First-principles data

monoclinic InAu2LaO4 in C2/m, No. 12; evGW0@PBEsol; computed bandgap energy 2.69 eV
trigonal MgMoNbC in P-3m1, No. 164, on the lattice of NbMoInC; HSEsol; computed bandgap energy 0.00 eV
rhombohedral GaZnAsS in R3m, No. 160, +0.8% biaxial strain in the (0001) plane; DFT-HSE06; computed bandgap energy 1.81 eV
orthorhombic GaCu3Ti2 in Cmmm, No. 65; optB88-vdW; computed bandgap energy 0.00 eV
LiIn7 in Fm-3m; LAK; computed bandgap energy 0.00 eV
C14H18Br2At2N2 in P-1, at 3 GPa; r2SCAN0; computed bandgap energy 3.93 eV
cubic BiInCs2I6 in Fm-3m, No. 225; GW (G0W0 from r2SCAN); computed bandgap energy 1.15 eV
monoclinic AgCuRb4P2 in C2/m, No. 12, C2/m order with 33% unlike pairs; DFT-HSE06; computed bandgap energy 1.82 eV
rhombohedral NiCoHfSi3 in R3m, No. 160, +1.5% biaxial strain in the (0001) plane; DFT-HSE06; computed bandgap energy 0.00 eV
tetragonal SnAuCo2 in P4/mmm, No. 123; DFT-r2SCAN (remark: doubtful: it relaxed to a cell whose proportions differ from the given one's by over 8%); computed bandgap energy 0.00 eV
tetragonal LiCu2Au in I-4m2, No. 119, +2.4% biaxial strain in the (110) plane, other dimensions held; DFT-HSE06; computed bandgap energy 0.00 eV
rhombohedral C5N4 in R3c, No. 161, +1% biaxial strain in the (11-20) plane; HSE06+D3; computed bandgap energy 7.69 eV